DFT results

crystal  space group  system  functional  remark  result  experiment
C4 Hf1 Zr3  Pm-3m  under biaxial strain of -2.4% in the (110) plane  DFT-PBEsol  -  density 8.537 g/cm³; mean distance to the nearest neighbour 2.271 Å; shortest distance from C to its first shell of neighbours 2.271 Å; longest distance from C to its first shell of neighbours 2.315 Å; strain normal to the (110) plane 1.355 %  -
S1 Se1 Zn2  P3m1  under biaxial strain of -4.5% in the (0001) plane  rev-vdW-DF2  -  theoretical band gap 1.19 eV  -
Ga1 In3 S1 Se3  -  two-dimensional crystal, biaxially strained in plane by +0.75%  DFT (LDA)  -  ionization energy 5.99 eV  -
GeBiSb3Te7  P3m1  +1% biaxial strain in the (0001) plane  rev-vdW-DF2  -  lattice constant a 4.368 Å; lattice constant c 23.48 Å; density 6.590 g/cm³; mean distance to the nearest neighbour 3.055 Å; shortest distance from Te to its first shell of neighbours 3.017 Å; longest distance from Te to its first shell of neighbours 3.272 Å  -
ZrTi2MoN4  P4/mmm  -  DFT-PBEsol  -  density 6.926 g/cm³; mean distance to the nearest neighbour 2.108 Å; lattice constant a 3.064 Å; lattice constant c 8.656 Å; mean distance from the Zr site to its 6 nearest neighbours 2.177 Å  -
Li2 Nb1 O6 Ta1  C2  +0.5% axial strain in the [010] direction  DFT-PBE  doubtful  electron effective mass 3.94 electron masses  -
Co4 Nb1 Ti1  F-43m  -  DFT-PBEsol  -  magnetic moment 0.07 μB per atom  -
Mo2 S8 V1 W1  P3m1  under biaxial strain of -1.5% in the (0001) plane  PBE+D3(BJ)  -  density of states within about 0.4 eV of the Fermi level 0.172 states/eV per atom; spin polarisation near the Fermi level -15.63 %; largest spin moment on one atom 0.627 μB; energy relative to the unstrained cell 7.081 meV/atom; mean in-plane stress, positive in tension -4.348 GPa  -
CuZn2ScSe4  I-42m  -  DFT (LDA)  without LO-TO splitting  highest zone-center phonon 293 cm⁻¹  -
Al1 Ga1 P2  P-4m2  +1.5% axial strain in the [100] direction  CHGNet 0.3.0 (machine-learned potential)  -  volume 21.0 Å³ per atom  -
K1 Li1 Te1  P4/nmm  under biaxial strain of +1.5% in the (001) plane  DFT (LDA)  doubtful  hole mass (harmonic mean over directions) 0.589 m_e  -
bcc Fe  Im-3m  -  DFT-PBE  -  density of states within about 0.2 eV of the Fermi level 0.968 states/eV per atom; mean Fermi velocity 3.954 10⁵ m/s; spin polarisation near the Fermi level 45.99 %; largest spin moment on one atom 2.191 μB  ordered moment = 2.2 μB (for Fe, polarized neutron diffraction)